DFT results

Cs4H4S2TeSe (Cm) / BLYP (remark: doubtful: it includes the strain energy of another functional's geometry) / formation energy: -0.7 eV/atom
TiNbWAl (Cmm2) / PET-OMAD-S (machine-learned potential) / volume: 16 Å³/atom
RbNa2As (Fm-3m) / PET-MAD-S 1.6 (machine-learned potential) / shear modulus (Hill average): 10.59 GPa / Young's modulus (Hill average): 27.60 GPa / elastic constant C11: 41.69 GPa / elastic constant C12: 14.27 GPa / elastic constant C44: 8.90 GPa / Poisson's ratio (Hill average): 0.303
Ba2ZrPdO6 (Fm-3m) / PBEsol / volume: 13 Å³/atom
tungsten triselenide (Im-3), -3% biaxial strain in (001), no Poisson relaxation / PBEsol (remark: without LO-TO splitting) / highest zone-center phonon: 298 cm-1
BaIrNiCu (R3m) / r2SCAN / resistivity at 300 K: 22 μΩ cm
Cd3ZnSe4 (P-43m) / AM05 / volume: 27 Å³/atom
Ni8SnGe (C2/m) / r2SCAN / lowest optical phonon at the zone centre (negative if imaginary): 87.52 cm⁻¹
K2TlAsCl6 (R3) / r2SCAN / lowest optical phonon at the zone centre (negative if imaginary): 42.93 cm⁻¹
TiTaAl (P6_3/mmc) / LDA / formation energy: -0.3 eV/atom
H3OI (R3m) / RPA@r2SCAN / formation energy: -0.7 eV/atom
BaSr2NiO4 (C2/c), pressurized to 5 GPa / HSE06 / magnetic moment: 0.2 μB/atom